{"formula": "cubic diamond (C)", "case": "Cl_i, net charge +1 e", "xc": "DFT (r2SCAN)", "separation between the chlorine atom and each of its 2 nearest carbon atoms [angstrom]": 1.51, "Cl–C stretching force constant for the 2 nearest C neighbors [eV/Å²]": 54.0, "Cl–C distance (3rd to 4th nearest C atoms) [angstrom]": 1.89, "Cl–C bond-stretching force constant k (3rd–4th closest C atoms) [eV/Å²]": 14.3}